First-principles data

Q: What does HSE06 on r2SCAN geometries give for an O atom (bonded to 3 In and 1 Zn; 3.11 Å from the defect) at interstitial H (charge -1; as a hydroxyl; nearest metals Zn at 2.3 Å, Zn at 2.6 Å, In at 2.9 Å, In at 3.0 Å and In at 3.3 Å) in InGaZnO4 (amorphous, low density, 5.24 g/cm³) (remark: such values missed their lab check; a learned potential made the glass; metals trap two of the electrons, and in HSE06 such forms are almost never as stable as charge +1)?
A: The ¹⁷O NMR quadrupolar coupling parameter C_Q is -1.24 MHz.